{"compound": "N2 adsorbed on the Ir (100) facet", "method": "rev-vdW-DF2", "smallest bond length between N of the adsorbate and Ir of the surface [Å]": 1.94, "N-N bond length of the adsorbed species [Å]": 1.12}